r2SCAN meta-GGA predicts that a Zn atom (bonded to 4 O; 3.94 Å from the defect) at an O vacancy holding one H (charge +1; as H on metal; the missing O was bonded to 1 In and 3 Zn; nearest metals Zn at 1.8 Å, Zn at 2.0 Å, In at 2.2 Å, Zn at 2.6 Å and Ga at 3.3 Å) in amorphous InGaZnO4 (remark: such values missed their lab check; a learned potential made the glass) has a quadrupole coupling C_Q of ⁶⁷Zn of 25.0 MHz and a field-gradient asymmetry η of 0.85. PBEsol ΔSCF on r2SCAN+rVV10 geometries predicts that a surface O atom (bonded to Si, and to Al of the adsorbate; 0.6 Å below the adsorbate-free surface's top heavy atom; one of 2 alike) beside the adsorbed product of the step O-H* + O-AlMeCl* → (O)2AlCl* + CH4 (earlier: AlMe2Cl monomer binds at O-H and loses Me as CH4) on OH-terminated amorphous SiO2 (4.1 OH nm⁻²) (coverage 0.69 × 10¹⁴ cm⁻²) (remark: its lab check passed, but had no case like this; one small patch, and a learned potential made the glass; the surface is metastable, as it has a lower form; the product may have lower forms) has a core-level O 1s binding energy (from the vacuum level of the adsorbate-free surface, calibrated to one measured line) of 537.13 eV and a core-level O 1s binding-energy shift (relative to the substrate's own line) of -1.03 eV.